First-principles data

crystal & space group & system & method & remark & result \\
\hline
Hg$_2$Mg$_2$SSe$_3$ & No. 156 & (10$\bar{1}$0) in-plane biaxial strain of -3% & HISS & - & calculated band gap 1.28 eV \\
alpha-lead(II) oxide & - & (110) in-plane biaxial strain of +1.5% & optB88-vdW & without LO-TO splitting & highest zone-center phonon 395 cm⁻¹ \\
MoZnN$_2$ & No. 194 & - & PBEsol & - & lowest optical phonon at the zone centre (negative if imaginary) 67.28 cm⁻¹; mean electronic relative permittivity 14.22; long-wavelength refractive index (mean over directions) 3.772 \\
Bi$_2$N & No. 166 & - & rVV10 & - & calculated band gap 0.00 eV \\
VZr$_2$S$_2$Se$_4$ & No. 156 & - & rVV10 & without LO-TO splitting & highest zone-center phonon 316 cm⁻¹ \\
AgNi$_3$N & No. 221 & - & TM & - & volume 10.8 Å³ per atom \\
ZnHf$_2$N & No. 166 & - & PBEsol & - & bulk modulus 153 GPa \\
yttrium niobate & No. 13 & - & PBEsol & - & hole mass (harmonic mean over directions) 1.721 m_e; shear modulus (Hill average) 69.51 GPa; Young's modulus (Hill average) 182.3 GPa; Poisson's ratio (Hill average) 0.311; longitudinal speed of sound in a polycrystal 6.694 km/s \\
SnTaS$_3$Se & No. 156 & - & rVV10 & - & volume 22.3 Å³ per atom \\
Mo$_2$SSe$_2$Te & No. 6 & (001) in-plane biaxial strain of +2% & rVV10 & - & lowest optical phonon at the zone centre (negative if imaginary) 95.43 cm⁻¹ \\
BiLu$_3$Sb$_2$O$_6$ & No. 12 & - & HSE06 & doubtful: the k-mesh, or the interpolation on it, may be too coarse & density of states within about 0.4 eV of the Fermi level 0.158 states/eV per atom; energy of mixing from LuBiO2 and LuSbO2 in the R-3m structure -2.453 meV/atom \\
Zn$_3$Mg$_2$S$_3$Te$_2$ & No. 160 & - & HSE06 & - & calculated band gap 1.57 eV \\
ordered Ga$_{0.2}$In$_{0.8}$N & No. 119 & - & PBEsol & - & lowest optical phonon at the zone centre (negative if imaginary) 78.94 cm⁻¹ \\
BaPtSn3 & I4mm & - & HSE12s & - & calculated band gap 0.00 eV \\
YNiSe & No. 38 & - & r²SCAN & - & formation energy -1.16 eV per atom \\
InKLi$_2$Cl$_6$ & No. 148 & - & MACE-MPA-0 (machine-learned potential) & - & bulk modulus 14 GPa \\